Computed values

crystal	system	theory	remark	result
Si-O bond breaking by HF(aq) in SiO2 modeled as a Si(OSiH3)2(OH)-OSiH3 cluster	3 further explicit waters, etchant at 1 mol/L, associative path	ωB97M-V/SMD//B3LYP-D4	this method missed its lab check; in ωB97M-V/SMD it lies below a neighboring minimum, so is no barrier from that side	ΔG of TS2 vs. separated reactants (H transfer, 25 °C) 46.0 kJ mol⁻¹; relative Gibbs energy of TS3 (Si-O scission, 25 °C, separated reactants = 0) 41.7 kJ mol⁻¹
S adatom on a freestanding 1T-phase SnS2 monolayer	-	r²SCAN+rVV10	not checked against measurements	binding energy of the free neutral atom to the sheet (positive if bound) 2.12 eV
gaseous HfCp(OMe)	name: (cyclopentadienyl)(methoxo)hafnium	binary-encounter-Bethe (BEB) theory on Hartree-Fock orbitals with an ωB97M-V threshold	not checked against measurements; Hartree-Fock's electronic state may differ from DFT's; spin-contaminated	k_ion (Maxwellian electrons, kBT = 2 eV) 2.4e-15 m³/s; k_ion (Maxwellian electrons, kBT = 3 eV) 1.1e-14 m³/s; k_ion (Maxwellian electrons, kBT = 5 eV) 4.4e-14 m³/s; k_ion (Maxwellian electrons, kBT = 10 eV) 1.7e-13 m³/s
HfCl4 adsorbed on fluorinated hexagonal La2O3(0001), with 15.0 F per nm²	coverage 0.83 per nm², intact	HSE06-D3//r²SCAN+rVV10	not checked against measurements; one of several forms of this termination; the surface is metastable, as it has a lower form; a bond of the surface opens	adsorption energy, defined as E(adsorbate/surface) − E(surface) − E(free adsorbate) -2.11 eV